First-principles data

| Crystal | System | Method | Remark | Result |
|---|---|---|---|---|
| TS4 for the aqueous cleavage of the Si-O bond in the SiF$_{3}$-OSiH$_{3}$ cluster model of SiO$_{2}$ by OH⁻ | 4 further explicit waters, etchant at 1 mol/L, associative path; at this point: H transfer | B3LYP-D4/C-PCM | - | d(Si–O) for the bond to the leaving group 1.854 Å; magnitude of the imaginary wavenumber 545 cm-1 |
| amorphous indium gallium zinc oxide with an atomic ratio of In:Ga:Zn = 2:1:3 | Zn atom (bonded to 4 O at 1.95 to 2.05 Å), pristine, quenched model 5 | HSE06 on r²SCAN geometries | such values missed their lab check; a learned potential made the glass | ⁶⁷Zn C_Q 22.1 MHz |
| amorphous In-Ga oxide (In:Ga = 1:2) | Ga atom (bonded to 5 O; 3.49 Å from the defect) at an O vacancy (charge +2; the missing O was bonded to 1 In and 2 Ga; nearest metals Ga at 2.1 Å, Ga at 2.4 Å, Ga at 2.8 Å, In at 3.2 Å and Ga at 3.4 Å) | r²SCAN | such values missed their lab check; a learned potential made the glass; includes a lasting rearrangement of the glass | C_Q(⁷¹Ga) 19.6 MHz; asymmetry parameter of the nuclear quadrupole interaction 0.76 |
| a-InZnO (In:Zn = 1:2) | O atom (bonded to 3 In and 1 Zn; 3.06 Å from the defect) at an O vacancy (charge +2; the missing O was bonded to 1 In and 3 Zn; nearest metals Zn at 1.8 Å, In at 2.5 Å, Zn at 2.5 Å, Zn at 2.6 Å and In at 3.3 Å) | LAK on r²SCAN geometries | such values missed their lab check; a learned potential made the glass; includes a lasting rearrangement of the glass | ¹⁷O C_Q -2.30 MHz |